Computed values

DFT-r2SCAN gives a (102)-oriented BeGeN2 surface (space group I-42d) a surface energy of 2.44 J/m2.
r²SCAN+U+rVV10 predicts that Co2Te3O8 (space group C2/c) has a net magnetic moment of 0.00 μB/atom.
r²SCAN+rVV10 gives AcGaN (space group R-3m) a density of 8.23 g/cm³, an energy above competing phases of -22 meV/atom, a cohesive energy of 4.98 eV/atom and a states at Fermi level of 0.05 per eV per atom.
r²SCAN+U gives ZnV3O7 (space group Pnma) a largest atomic moment of 0.73 μB, a magnetisation of 0.26 T and a lead of parallel spins over the best other order of 1 meV per magnetic atom.
r²SCAN+rVV10 predicts that TlSn3Te4 (space group Cmmm) has a shear modulus of 18 GPa and a Young's modulus of 47 GPa.
DFT-r2SCAN predicts that Hf2ReMn3 (space group P6_3/mmc) has a bulk modulus of 144 GPa.
PBE0 gives DyNbO4 (space group I41/a) a static dielectric constant of 18.0. Measurements on DyNbO4 (C2/c) find a static permittivity of 17.8 (ceramic, microwave frequency (GHz)).
an independent-particle absorption spectrum (r²SCAN, shifted to HSE06's gap) gives Na2HgGeTe4 (space group I-42m) a calculated height of the onset of absorption above the band gap of 0.13 eV, a birefringence at 589 nm of 1.484 and a refractive index at 589 nm of 3.78.
DFT-HSE06 gives Nd3GaTe2 (space group Immm) a density of 6.80 g/cm³ and an energy above competing phases of 15 meV/atom.
DFT-r2SCAN gives a (001)-oriented Pr3Mo2N6 surface (space group I4/mmm) a work function of 1.89 eV.
DFT-r2SCAN gives Sc6TeSe2 (space group P2_1/c) a phonon-limited resistivity at 300 K along the best direction in r2SCAN of 154.58 μΩ cm.
DFT-HSE06 gives AgCdGaTe3 (space group C2221) a calculated band gap of 1.29 eV.
DFT-r2SCAN predicts that CaNb2Ru3 (space group P4/mmm) has a root-mean-square Fermi velocity of 3.34 10⁵ m/s, a plasma frequency along a of 2.29 eV, a plasma frequency along b of 2.29 eV and a plasma frequency along c of 2.43 eV.
DFT-r2SCAN predicts that Sr4CdO5 (space group I4/m) has a density of 5.54 g/cm³, an energy above competing phases of 19 meV/atom and a cohesive energy of 4.86 eV/atom.
DFT-r2SCAN predicts that Rh4Zn3Sn (space group P4/mmm) has a bulk modulus of 195 GPa.
DFT-r2SCAN predicts that CrB-type niobium monoboride has a root-mean-square Fermi velocity of 6.82 10⁵ m/s, a plasma frequency along a of 4.20 eV, a plasma frequency along b of 5.17 eV and a plasma frequency along c of 5.28 eV.
DFT-PBEsol predicts that Ca3Ni4Si4 (space group Immm) has a formation energy of -0.60 eV/atom.
DFT-r2SCAN gives Sc4ON3 (space group Cmmm) a volume of 11.2 Å³/atom.
DFT-HSE06 predicts that InGeSe (space group R-3m) has a calculated band gap of 0.75 eV.
DFT-r2SCAN predicts that Li2Mg3Ti6O16 (space group P2_1) has a lattice thermal conductivity along a at 300 K by the Boltzmann equation in r2SCAN of 4.74 W/(m K), a lattice thermal conductivity along b at 300 K by the Boltzmann equation in r2SCAN of 4.93 W/(m K), a lattice thermal conductivity along c at 300 K by the Boltzmann equation in r2SCAN of 4.78 W/(m K), a free path beyond which half of the heat is carried at 300 K by the Boltzmann equation in r2SCAN of 77.3 nm, a mean lattice thermal conductivity with one isotope of each element at 300 K by the Boltzmann equation in r2SCAN of 4.82 W/(m K) and a share of the heat-carrying phonons' scattering that is by four-phonon collisions at 300 K by the Boltzmann equation in r2SCAN of 4.3 %.
DFT-r2SCAN gives MgV4Se8 (space group F-43m) a formation energy of -1.00 eV/atom.
DFT-r2SCAN predicts that FePt2 (space group I4/mmm) has a shear modulus of 85 GPa and a Young's modulus of 228 GPa.
r²SCAN+rVV10 predicts that Zr10Sn3Bi3 (space group P-62m) has a volume of 23.0 Å³/atom.
DFT-HSE06 predicts that HgZnO2 (space group R-3m) has a complexity factor of the holes in HSE06 of 9.4, a hole mass in HSE06, in the lightest direction of 0.87 mₑ, a hole mass in HSE06, in the heaviest direction of 1.54 mₑ, a least vertical distance from the holes' band to the next, near its edge, in HSE06 of 0.05 eV, an assured complexity factor of the holes in HSE06 of 9.4 and an assured density-of-states mass of the holes in HSE06 of 5.48 mₑ.